K3BeH5 in P63mc by r²SCAN => r2SCAN electronic dielectric constant 2.65
Ca<sub>3</sub>Ge<sub>2</sub>O<sub>4</sub>Te<sub>3</sub> in R3m by r²SCAN => r2SCAN electronic dielectric constant 5.47
ScCu<sub>2</sub>LuS<sub>4</sub> in Pm by r²SCAN => r2SCAN electronic dielectric constant 8.52
CuY<sub>2</sub>Te<sub>3</sub>I in P3m1 by r²SCAN => r2SCAN electronic dielectric constant 8.31
InGa3N4 in Pmn21 by r²SCAN => r2SCAN electronic dielectric constant 5.91
eitelite Na<sub>2</sub>MgC<sub>2</sub>O<sub>6</sub> by r²SCAN => r2SCAN electronic dielectric constant 2.41
LaCuS2 in P21/c by r²SCAN => r2SCAN electronic dielectric constant 8.21
claudetite (arsenic trioxide) by r²SCAN => r2SCAN electronic dielectric constant 3.82